Computed values

Formula & Symmetry & Method & Remark & Result \\
\hline
KBi3O5 & Pc & HSE06 & - & calculated band gap 2.96 eV \\
triclinic MgMo$_6$S$_8$ & P1 & r²SCAN & the magnetic order is undecided & magnetic moment 0.00 μB/atom \\